Computed values

We ran GGA-PBEsol on cadmium at the palladium position (site 2 of 2) in TiAl3-type Pd3Ta (1 in 27) and found that its ΔE_sub is 1.19 eV.

We ran rVV10 on P substituting for S (site 4 of 7) in Hf3ZrS7Te in P3m1 (1 in 28) and found that its ΔE_sub is 2.61 eV.

When tin at the indium position (site 1 of 5) in AlIn5As2Sb4 in Pm, No. 6 (1 in 10) is calculated with HSE (remark: doubtful: it includes the strain energy of another functional's geometry), the ΔE_sub is 1.09 eV.

When P substituting for N in V3AsN in Cmcm (1 in 6) is calculated with mBEEF (remark: doubtful: it includes the strain energy of another functional's geometry), the ΔE_sub is 2.77 eV.

When Se substituting for N (5-fold site) in Rb2N3I in P4/mbm (1 in 12) is calculated with r2SCAN+D3(BJ)-ATM, the ΔE_sub is 2.04 eV.

We ran GGA-PBEsol on germanium at a substitutional site (6-fold site) in α-elemental boron in R-3m, No. 166 (1 in 48) and found that its ΔE_sub is 4.26 eV.

We ran optB88-vdW on arsenic at the sulfur position (site 2 of 2) in Pt3S2Se2Te2 in P3m1, No. 156 (1 in 8) (remark: doubtful: it includes the strain energy of another functional's geometry) and found that its ΔE_sub is 0.20 eV.

When P substituting for Se (site 3 of 8) in Zr2SnPtSe8 in P3m1 (1 in 32) is calculated with r2SCAN+D3(BJ), the ΔE_sub is 1.98 eV.

When Mg substituting for Pd in MoSi2-type Ti2Pd in I4/mmm (1 in 9) is calculated with r²SCAN (remark: doubtful), the ΔE_sub is 1.95 eV.

When silver at the tantalum position in TaS2 (tantalum disulphide) in R-3m, No. 166 (1 in 8) is calculated with r2SCAN+rVV10, the ΔE_sub is 4.12 eV.

When ruthenium at the silicon position in β-distrontium silicate (1 in 4) is calculated with r2SCAN+D3(BJ) (remark: doubtful: it includes the strain energy of another functional's geometry), the ΔE_sub is 8.47 eV.

When Pb substituting for In in Pd2InS3 in P-3m1 (1 in 6) is calculated with r2SCAN+rVV10, the ΔE_sub is 0.41 eV.